Simulation summary

Compound; Case; Theory; Remark; 0/-1 CTL relative to the In0.5Ga0.5As VBM [eV]
As dangling-bond site (back-bonded to one As, one Ga and one In) with the As replaced by Se, near the Al2O3/As-terminated In0.5Ga0.5As(001) interface; 0.9 Å inside the In0.5Ga0.5As from interface 1, where its top As-terminated (001) surface meets Al2O3; TASK; "one site in one model; a metastable level in HSE06; the same calculation in HSE06 missed its lab check"; 0.59